Calculated properties

| Crystal | Method | Remark | Substitutional Re energy relative to the most stable Re site there [eV] | Relative energy of the Re interstitial or interstitialcy, referenced to the most stable Re state there [eV] |
|---|---|---|---|---|
| Re diffusion along the Σ9 (114)[1-10] symmetric tilt grain boundary in bcc Mo | r2SCAN | this method missed its lab check | 0.00 | 1.60 |